{"formula": "Na₂SnF₄", "sg": "C2/c, No. 15", "xc": "r2SCAN + SOC", "valence spin splitting [meV]": 0.00, "valence spin splitting coefficient α [eV Å]": 0.00, "conduction spin splitting [meV]": 0.00, "conduction spin splitting coefficient α [eV Å]": 0.00}
{"formula": "Ho₂CdGe₂", "sg": "P4/mbm, No. 127", "xc": "r2SCAN", "mean interband ε2 from 800 to 2500 nm": 20}
{"formula": "antifluorite Li2Te", "sg": "Fm-3m", "xc": "r2SCAN", "shear modulus [GPa]": 19.9, "Young's modulus [GPa]": 47.9, "Poisson ratio": 0.20, "density [g/cm³]": 3.40, "hydrostatic bulk modulus [GPa]": 26.8, "universal anisotropy index": 0.12, "measured": "density = 3.39 g/cm³ (fluorite, X-ray)"}
{"formula": "AgAu₂Zn₅", "sg": "I4/mmm, No. 139", "xc": "r2SCAN", "states at the Fermi level [per eV per atom]": 0.23}
{"formula": "Sc₂ZrIr₃", "sg": "P4/mmm, No. 123", "xc": "r2SCAN", "absorption of a small sphere in water (400 to 700 nm) [μm²/μm³]": 18, "absorption of a small sphere in water (700 to 1350 nm) [μm²/μm³]": 4.2}
{"formula": "LaRhPtAs₂", "sg": "P4/nmm, No. 129", "xc": "HSE06", "sizes of the largest moments within atomic spheres (Rh) [μB]": 0.49}
{"formula": "SrPb2PtO6", "sg": "P21/c", "xc": "r2SCAN", "states at Fermi level with spin-orbit coupling [per eV per atom]": 0.18}
{"formula": "BaPtIn₃", "sg": "I4mm, No. 107", "xc": "r2SCAN", "remark": "metallic, and in good metals electrons carry most of the heat", "bulk over shear modulus": 2.53, "longitudinal sound speed [km/s]": 3.29, "transverse sound speed [km/s]": 1.67, "mean sound speed [km/s]": 1.88, "Debye temperature [K]": 186, "minimum lattice thermal conductivity [W/(m K)]": 0.41}
{"formula": "NiPd", "sg": "Pmma, No. 51", "xc": "r2SCAN", "magnetisation [T]": 0.53, "spin polarisation at Fermi level [%]": -76}
{"formula": "Cr₄Al₁₃Si₄", "sg": "F4̄3m, No. 216", "xc": "r2SCAN", "shear modulus [GPa]": 80.5, "Young's modulus [GPa]": 198, "Poisson ratio": 0.23, "density [g/cm³]": 3.50, "hydrostatic bulk modulus [GPa]": 121, "universal anisotropy index": 0.06, "measured": "density = 3.405 g/cm³ (α-(AlCrSi), cubic)"}
{"formula": "Li2Mn3GaO8", "sg": "C2/m", "xc": "r2SCAN+U", "net moment [μB per atom]": 0.00}
{"formula": "RbGeI₃", "sg": "Pna2₁, No. 33", "xc": "r2SCAN+rVV10", "field gradient Vzz (Rb) [×10²¹ V/m²]": 0.67, "field gradient's asymmetry (Rb)": 0.39, "quadrupole coupling size (Rb) [MHz]": 2.18, "highest NQR line (Rb) [MHz]": 1.12, "field gradient Vzz (Ge) [×10²¹ V/m²]": -2.12, "field gradient's asymmetry (Ge)": 0.69}
{"formula": "Y₂MgP", "sg": "R3̄m, No. 166", "xc": "r2SCAN+rVV10", "width of hyperbolic range [eV]": 0.00, "mean interband ε2 from 800 to 2500 nm": 27}
{"formula": "KLi₂PaBr₈", "sg": "C2/m, No. 12", "xc": "r2SCAN+rVV10", "nearest neighbours (Li–Br) [Å]": 2.42, "nearest neighbours (Pa–Br) [Å]": 2.66, "nearest neighbours (K–Br) [Å]": 3.14}
{"formula": "MoAlSi", "sg": "Fdd2, No. 43", "xc": "r2SCAN", "states at the Fermi level [per eV per atom]": 0.54}
{"formula": "Y₄BiSe₂", "sg": "Cmcm, No. 63", "xc": "r2SCAN+rVV10", "width of hyperbolic range [eV]": 0.00, "mean interband ε2 from 800 to 2500 nm": 29}
{"formula": "Au4In3Ge", "sg": "Pmm2", "xc": "r2SCAN", "colour CIELAB (L*)": 91, "colour CIELAB (a*)": 0.00, "colour CIELAB (b*)": 1, "colour CIELAB (C*)": 1}
{"formula": "CaAgTeF", "sg": "P4/nmm", "xc": "r2SCAN", "mean electron mass [electron masses]": 0.29}
{"formula": "Sc₅PdAu₄", "sg": "P4/mmm, No. 123", "xc": "r2SCAN", "interband ε2 (3 eV)": 6.7, "interband ε2 (5 eV)": 8.9}
{"formula": "delafossite CuScO2", "sg": "R-3m", "xc": "r2SCAN + SOC", "valence spin splitting [meV]": 0.00, "valence spin splitting coefficient α [eV Å]": 0.00, "conduction spin splitting [meV]": 0.00, "conduction spin splitting coefficient α [eV Å]": 0.00}
{"formula": "CsPdTe", "sg": "C2/m, No. 12", "xc": "r2SCAN+rVV10", "unscreened plasma energy of free electrons [eV]": 2.82, "least unscreened plasma energy over polarisations [eV]": 0.19, "lowest plasmon [eV]": 2.11, "width of clear window above plasmon [eV]": 0.00, "sunlight absorbed by an opaque piece [%]": 70, "daylight through a 10 nm film [%]": 83}
{"formula": "C6H8CuIN2", "sg": "P21/c", "xc": "r2SCAN + SOC", "valence spin splitting [meV]": 0.00, "valence spin splitting coefficient α [eV Å]": 0.00, "conduction spin splitting [meV]": 0.00, "conduction spin splitting coefficient α [eV Å]": 0.00}
{"formula": "La₂Cu₄Ga₃Sn", "sg": "P4̄m2, No. 115", "xc": "r2SCAN", "reflectance (450 nm) [%]": 48, "reflectance (550 nm) [%]": 54, "reflectance (633 nm) [%]": 54, "reflectance (650 nm) [%]": 55}
{"formula": "LiFeP₂O₇", "sg": "P2₁, No. 4", "xc": "r2SCAN+U", "distance to the next valence band of its spin [eV]": 0.01}